Computed values

compound; symmetry; theory; energy difference between the n-type and p-type doping limits [eV]
MgGa2GeP4; Pc; derived from HSE06, and from the study of doping limits (r2SCAN, against HSE06's band edges); 0.50
Mg₃Ga₄Al₂Te₁₂; C2, no. 5; derived from HSE06, and from the study of doping limits (r2SCAN, against HSE06's band edges); 0.88
cubic CdO₂; -; derived from HSE06, and from the study of doping limits (r2SCAN, against HSE06's band edges); 2.61
Li₃Ga₅N₆; R3m, no. 160; derived from HSE06, and from the study of doping limits (r2SCAN, against HSE06's band edges); 0.49
Cu₃MgCdIn₃Si₄S₁₆; P-4, no. 81; derived from HSE06, and from the study of doping limits (r2SCAN, against HSE06's band edges); 0.64
Ga₂Se₅; C2/m, no. 12; derived from HSE06, and from the study of doping limits (r2SCAN+rVV10, against HSE06's band edges); 0.73
Cu5Al25TeS39; P1; derived from HSE06, and from the study of doping limits (r2SCAN+rVV10, against HSE06's band edges); 0.98
CuAlSiSe4; I-4; derived from HSE06, and from the study of doping limits (r2SCAN, against HSE06's band edges); 1.25
InSnS₂Cl; Pnma, no. 62; derived from HSE06, and from the study of doping limits (r2SCAN+rVV10, against HSE06's band edges); 0.22
Zn₂PI; I-42d, no. 122; derived from HSE06, and from the study of doping limits (r2SCAN, against HSE06's band edges); 1.29
Li₂SiTeS₂; Cmc2₁, no. 36; derived from HSE06, and from the study of doping limits (r2SCAN, against HSE06's band edges); 1.78
MgAl₄SiAs₆; I-42d, no. 122; derived from HSE06, and from the study of doping limits (r2SCAN, against HSE06's band edges); 0.42
Rb₂Zn₃Sn₂S₈; C222, no. 21; derived from HSE06, and from the study of doping limits (r2SCAN, against HSE06's band edges); 0.56
NaLi2Ga4SbTe6; P1; derived from HSE06, and from the study of doping limits (r2SCAN, against HSE06's band edges); 0.80
CaY₃ZnInSe₈; Pmc2₁, no. 26; derived from HSE06, and from the study of doping limits (r2SCAN+rVV10, against HSE06's band edges); 0.77
MgZnO2; Pmc21; derived from HSE06, and from the study of doping limits (r2SCAN, against HSE06's band edges); 4.72
chalcopyrite MgSiAs₂; -; derived from HSE06, and from the study of doping limits (r2SCAN, against HSE06's band edges); 1.70
Mg₆Sb₂Te₃; Imm2, no. 44; derived from HSE06, and from the study of doping limits (r2SCAN+rVV10, against HSE06's band edges); 0.54
Mg₃Ga₆Al₄Sn₃P₁₆; P-43n, no. 218; derived from HSE06, and from the study of doping limits (r2SCAN, against HSE06's band edges); 0.59
Ho₃CuGeS₇; P6₃, no. 173; derived from HSE06, and from the study of doping limits (r2SCAN, against HSE06's band edges); 1.59
Cd₂TaN₃; Cmc2₁, no. 36; derived from HSE06, and from the study of doping limits (r2SCAN, against HSE06's band edges); 1.69
LiCdInI4; Pnma; derived from HSE06, and from the study of doping limits (r2SCAN+rVV10, against HSE06's band edges); 0.69
AgZn6AlTe2S6; Pmn21; derived from HSE06, and from the study of doping limits (r2SCAN, against HSE06's band edges); 0.93
K₂PdC₂; P-3m1, no. 164; derived from HSE06, and from the study of doping limits (r2SCAN, against HSE06's band edges); 1.99
CaAlSnN₃; R3m, no. 160; derived from HSE06, and from the study of doping limits (r2SCAN, against HSE06's band edges); 1.35
DyCuO₂; P6₃/mmc, no. 194; derived from HSE06, and from the study of doping limits (r2SCAN, against HSE06's band edges); 2.16
Li₆CdGe₃Te₂Se₄S₄; C2, no. 5; derived from HSE06, and from the study of doping limits (r2SCAN, against HSE06's band edges); 0.62
LiAgCuMg₄In₂AlS₁₀; C2, no. 5; derived from HSE06, and from the study of doping limits (r2SCAN, against HSE06's band edges); 0.96
Zn₄PS₂Br; I-42m, no. 121; derived from HSE06, and from the study of doping limits (r2SCAN, against HSE06's band edges); 0.57
Cu₂MoO₄; Fddd, no. 70; derived from HSE06, and from the study of doping limits (r2SCAN, against HSE06's band edges); 1.37
SrMgSi; Pnma; derived from HSE06, and from the study of doping limits (r2SCAN, against HSE06's band edges); 1.59
Mg2PdO4; P4122; derived from HSE06, and from the study of doping limits (r2SCAN, against HSE06's band edges); 1.70